- FeCoGa₂ (space group P4/mmm, No. 123): r2SCAN meta-GGA mean imaginary dielectric constant ε₂ due to interband transitions at wavelengths of 800 to 2500 nm 23
- Zr₂Rh₅Ga (space group Pbam, No. 55): r2SCAN meta-GGA mean imaginary dielectric constant ε₂ due to interband transitions at wavelengths of 800 to 2500 nm 30
- Y₂SnSe (space group R3̄m, No. 166): r2SCAN+rVV10 mean imaginary dielectric constant ε₂ due to interband transitions at wavelengths of 800 to 2500 nm 14
- YZnAl₂ (space group Cmcm, No. 63): r2SCAN meta-GGA mean imaginary dielectric constant ε₂ due to interband transitions at wavelengths of 800 to 2500 nm 37
- ZnSnBiSb (space group R3m): r2SCAN+rVV10 mean imaginary dielectric constant ε₂ due to interband transitions at wavelengths of 800 to 2500 nm 14
- YPd₁₅Bi₄ (space group P4/mmm, No. 123): r2SCAN meta-GGA mean imaginary dielectric constant ε₂ due to interband transitions at wavelengths of 800 to 2500 nm 37
- ZrNiZn₂ (space group F4̄3m, No. 216): r2SCAN meta-GGA mean imaginary dielectric constant ε₂ due to interband transitions at wavelengths of 800 to 2500 nm 36
- Sr₂AgGa₇ (space group P4̄m2, No. 115): r2SCAN meta-GGA mean imaginary dielectric constant ε₂ due to interband transitions at wavelengths of 800 to 2500 nm 27
- ScZr₂Cu₄Si₄ (space group Immm, No. 71): r2SCAN meta-GGA mean imaginary dielectric constant ε₂ due to interband transitions at wavelengths of 800 to 2500 nm 23
- ordered TiNiCuIn₀.₅Al₀.₅ (space group P4̄m2, No. 115): r2SCAN meta-GGA mean imaginary dielectric constant ε₂ due to interband transitions at wavelengths of 800 to 2500 nm 33
- URh₆Pb (space group P4/mmm, No. 123): r2SCAN meta-GGA mean imaginary dielectric constant ε₂ due to interband transitions at wavelengths of 800 to 2500 nm 53
- BaCuIn₂Sn (space group I4mm, No. 107): r2SCAN meta-GGA mean imaginary dielectric constant ε₂ due to interband transitions at wavelengths of 800 to 2500 nm 20
- BaRh2AsP (space group I4mm): r2SCAN meta-GGA mean imaginary dielectric constant ε₂ due to interband transitions at wavelengths of 800 to 2500 nm 16
- Sc₃As₂ (space group Pnma, No. 62): r2SCAN meta-GGA mean imaginary dielectric constant ε₂ due to interband transitions at wavelengths of 800 to 2500 nm 17
- Ca₅Ag₂Si₂ (space group Cmce, No. 64): r2SCAN meta-GGA mean imaginary dielectric constant ε₂ due to interband transitions at wavelengths of 800 to 2500 nm 23
- Ti₂WSi₆ (space group C222, No. 21): r2SCAN meta-GGA mean imaginary dielectric constant ε₂ due to interband transitions at wavelengths of 800 to 2500 nm 23
- Sr₃Pt₄Ge₂ (space group C2/m, No. 12): r2SCAN meta-GGA mean imaginary dielectric constant ε₂ due to interband transitions at wavelengths of 800 to 2500 nm 26
- Ca₄SiSb (space group P4/mmm, No. 123): r2SCAN meta-GGA mean imaginary dielectric constant ε₂ due to interband transitions at wavelengths of 800 to 2500 nm 0.80
- V₄WRu₃ (space group Pmmm, No. 47): r2SCAN meta-GGA mean imaginary dielectric constant ε₂ due to interband transitions at wavelengths of 800 to 2500 nm 50
- Ta₃W (space group Cmmm, No. 65): r2SCAN meta-GGA mean imaginary dielectric constant ε₂ due to interband transitions at wavelengths of 800 to 2500 nm 19
- Sc₂NbRu₃ (space group Cmmm, No. 65): r2SCAN meta-GGA mean imaginary dielectric constant ε₂ due to interband transitions at wavelengths of 800 to 2500 nm 16
- BaMg₂GaSi (space group I4mm, No. 107): r2SCAN meta-GGA mean imaginary dielectric constant ε₂ due to interband transitions at wavelengths of 800 to 2500 nm 16
- Sc₂IrAl (space group P4/mmm, No. 123): r2SCAN meta-GGA mean imaginary dielectric constant ε₂ due to interband transitions at wavelengths of 800 to 2500 nm 15
- Cu₃Au₄Al (space group I4/mmm, No. 139): r2SCAN meta-GGA mean imaginary dielectric constant ε₂ due to interband transitions at wavelengths of 800 to 2500 nm 18
- Re₄Al₁₁ (space group P1̄, No. 2): r2SCAN meta-GGA mean imaginary dielectric constant ε₂ due to interband transitions at wavelengths of 800 to 2500 nm 5.4
- ZrV₄B₂ (space group Cmmm, No. 65): r2SCAN meta-GGA mean imaginary dielectric constant ε₂ due to interband transitions at wavelengths of 800 to 2500 nm 51
- TiIr₂Al₈ (space group Immm, No. 71): r2SCAN meta-GGA mean imaginary dielectric constant ε₂ due to interband transitions at wavelengths of 800 to 2500 nm 22
- HfTiSb (space group P4/nmm): r2SCAN meta-GGA mean imaginary dielectric constant ε₂ due to interband transitions at wavelengths of 800 to 2500 nm 28
- YNiC (space group P4₂/mmc, No. 131): r2SCAN meta-GGA mean imaginary dielectric constant ε₂ due to interband transitions at wavelengths of 800 to 2500 nm 18
- Zr₃Ni₄Si₂ (space group P6̄2m, No. 189): r2SCAN meta-GGA mean imaginary dielectric constant ε₂ due to interband transitions at wavelengths of 800 to 2500 nm 27
- Sc₂FeIr₅B₂ (space group P4/mbm, No. 127): r2SCAN meta-GGA mean imaginary dielectric constant ε₂ due to interband transitions at wavelengths of 800 to 2500 nm 19
- RhIrIn₂ (space group P4/mmm, No. 123): r2SCAN meta-GGA mean imaginary dielectric constant ε₂ due to interband transitions at wavelengths of 800 to 2500 nm 24